Computed values

Q: What does optB88-vdW//rev-vdW-DF2 give for Mo(C<sub>6</sub>H<sub>6</sub>)(CO)* → Mo(C<sub>6</sub>H<sub>6</sub>)* + CO* on Mo(110) precovered with 8.0 O atoms/nm² (1.12 nm² cell) (remark: the same calculation in rev-vdW-DF2 missed its lab check on clean surfaces' barriers; the barrier may be too high, as the path starts above the reactants' lowest state; the layer rearranges into a higher form than its reference, and a lower one may exist)?
A: The reverse activation barrier from the separately adsorbed products is 0.59 eV.

Task: estimate the RPBE//rev-vdW-DF2 result for the reaction Ru(chd)(CO)3* → Ru(cyclo[CH2CHCHCHCHCH])(CO)3* + H* on Ru(0001) precovered with 7.5 CO per nm² (1.59 nm² cell, chd: 1,3-cyclohexadiene) (remark: the barrier may be too high, as the path starts above the reactants' lowest state).
Answer: reverse activation barrier from the separately adsorbed products 1.56 eV and energy of the transition state relative to the gas-phase reactant 2.62 eV

Task: estimate the rev-vdW-DF2 result for the surface step SiH<sub>4</sub>* + Cl* → SiH<sub>3</sub>* + HCl* on an Rh(111) slab carrying 4.0 preadsorbed Cl atoms per nm² (1.01 nm² cell) (remark: this method missed its lab check on clean surfaces' barriers; an adsorbed state may be short-lived; the saddle has no imaginary mode on a rigid slab; a lower path, on which other bonds change too, may exist; DFT didn't follow the whole path).
Answer: reverse activation barrier from the separately adsorbed products 1.00 eV

Task: estimate the RPBE//rev-vdW-DF2 result for the reaction OH* → H* + O* on Si-terminated tetragonal MoSi2(112) precovered with 14.5 O per nm² (1.24 nm² cell) (remark: the surface itself rearranges; the layer has a lower arrangement that the search missed; counts from the reactant's rearranged layer; the top may be too high, as its layer is in a higher form than the reactant's; may include a further rebuilding of the surface).
Answer: reverse activation barrier from the separately adsorbed products 1.70 eV